Computed values

trigonal GaLaGe2 (space group #164) was studied in r²SCAN, where its La 5d orbital occupancy per atom equals 2.1, its mean energy of the filled lanthanum 5d states measured from the Fermi level equals -2.56 eV, its La 4f orbital occupancy per atom equals 0.2, its mean energy of the filled lanthanum 4f states measured from the Fermi level equals -1.52 eV, its Ga 4s orbital occupancy per atom equals 1.1 and its mean energy of the filled gallium 4s states measured from the Fermi level equals -6.76 eV. Within r²SCAN+rVV10, CdGaSbS (space group R3m) is found to have a formation energy per atom of -0.48 eV per atom.